Computed values

monoclinic ZrO2 (P21/c), Os on Zr's site, charge +1, spin 3/2, about C1 symmetry, nucleus: Os with 6 O at 1.90 to 2.04 Å, part of the defect and with the most spin by PBEsol on HSE06 geometries => site spin magnetisation (Voronoi-cell integration) 1.905 electrons